formula & symmetry & case & functional & energy relative to the Pm order with 62% unlike pairs [meV/atom] \\
\hline
lead cadmium zinc selenide (PbCd2ZnSe4) & Pm & Pm site ordering, fraction of unlike pairs = 46% & PBEsol & -14.12 \\
Al3SiCP2N & P1 & - & PBEsol & 118.5 \\